Calculated properties

1. Y₂Sc₂BBr₅ (space group C2/m), Y_Sc⁰, 30 atoms per supercell, pure elements as reference: DFT (PBEsol) formation energy -0.14 eV
2. delafossite CuAlO₂(11-20) slab (space group R-3m), slab thickness = 10.0 Å: DFT (PBEsol) surface energy 1.49 J/m²
3. YPdNiIn, thin (110)-oriented layer, slab thickness of about 9 Å: HSE06 hybrid DFT work function 3.36 eV
4. HfTi₂SiO₈ (space group P2), N_O (next to 1 Si), substituted fraction x = 1/16: r2SCAN meta-GGA net spin moment of the cell 1 μB, largest spin moment on one atom 0.663 μB
5. Ag₂VPO₆ (space group C2/m), Hf_V, substituted fraction x = 1/4: DFT (PBEsol) net spin moment of the cell 0.999 μB, largest spin moment on one atom 0.305 μB
6. Hf₃TaRh₂(110) slab (space group P4/mmm), slab thickness = 6.9 Å: r2SCAN meta-GGA mean distance to the nearest neighbour 2.738 Å, distance between the film's outermost nuclei 4.790 Å, shortest distance between two atoms 2.611 Å
7. Fe₆IrGa (space group R-3m), Va_Ir⁰, 32-atom supercell: mBEEF density of states within about 0.4 eV of the Fermi level 0.568 states/eV per atom, spin polarisation near the Fermi level -28.64 %, net spin moment of the cell 67.41 μB, largest spin moment on one atom 3.027 μB
8. In₂STe₂(100) slab (space group Imm2), slab thickness = 4.4 Å: rev-vdW-DF2 electron affinity 3.96 eV
9. ilmenite-type ZnSnO₃, Cu_Sn, substituted fraction x = 1/8: vdW-DF-C09 net spin moment of the cell 1 μB, largest spin moment on one atom 0.399 μB
10. Cs₂TeCl₄Br₂(100) slab (space group I4/mmm), slab thickness = 7.5 Å: HSE06 hybrid DFT ionization potential 6.82 eV
11. HfZrTi₄N₆ (space group Cm): DFT (PBEsol) formation energy -1.93 eV per atom
12. TiNi₂(10-10) slab (space group P6₃/mmc), slab thickness = 12.2 Å: MEAM (force field) surface energy 2.73 J/m²
13. α-GaBr₂(001) slab, slab thickness = 5.0 Å: WC (remark: doubtful: it includes the strain energy of another functional's geometry) surface energy 0.06 J/m²
14. IrNiSi₄ (space group R-3m): r2SCAN meta-GGA volume 14.2 Å³ per atom
15. Mg₄RhAu₂Ag (space group R-3m): r2SCAN meta-GGA volume 16.8 Å³ per atom
16. In₂GaPAs₂ (space group Pm): DFT (PBEsol) formation energy -0.22 eV per atom